Simulation summary

crystal & system & functional & remark & E_a,min of a single metal-to-metal H hop, q = +1 [eV] & min. single-hop energy barrier for hydroxyl formation from H bound to metal, charge state +1 [eV] \\
\hline
single H substituting for one O in amorphous In–Ga oxide of composition In:Ga = 2:1 & per-site values, averaged & HISS & a learned potential made the glass; not checked against measurements; in r2SCAN it would probably ionise first at some sites & 1.81 & 1.50 \\